- SiGe (P-3m1): RPA@r²SCAN E − EZB 19.12 meV atom⁻¹
- wurtzite GaSb: DFT-LDA E − EZB 13.06 meV atom⁻¹